Simulation summary

We ran r²SCAN on WMoP2Sb2 (Cm) (-1.2% biaxial strain in the (001) plane) and found that its theoretical band gap is 0.0 eV.

When KScRu₂O₆ (P4/mmm, no. 123) (pressure: 3 GPa) is calculated with vdW-DF-cx, the electronic density of states near the Fermi level (within about 0.2 eV) is 0.608 states/eV per atom.

We ran r²SCAN on Th3P4-type La₃Te₄ and found that its formation enthalpy is -1.9 eV per atom.

We ran HSE on LaScO3 (P2/c) and found that its average electron effective mass is 1.20 m_e.